With r2SCAN+rVV10, we obtain for the reaction Si2H6(g) → SiH3* + SiH3* (dissociative adsorption) at two neighbouring atoms of a step's edge (bare Si and bare Si) on stepped silicon (001)-(2×1) surface, nonrebonded SB edge structure, all other surface sites capped by H (lateral cell area of 4.73 nm²) a zero-point correction to the adsorption energy before reaction of 0.03 eV and a zero-point correction to the reaction energy (from the separated reactants to the product) of 0.07 eV.
Calculations on the reaction O-HfCl3* + MeNH2 → O-HfCl2(NHMe)* + HCl (co-reactant's ligand exchange; following O-H* + HfCl4 → O-HfCl3* + HCl; the grafted Hf is bonded to one O and one OH of the surface) on silanol-terminated SiO₂(101) in the α-cristobalite structure, αOH = 4.9 OH/nm² (single silanols only) (lateral cell area of 1.63 nm²) with r2SCAN+rVV10 yield a zero-point correction to the adsorption energy before reaction of 0.10 eV and a zero-point correction to the reaction energy (from the separated reactants to the separated products) of -0.14 eV.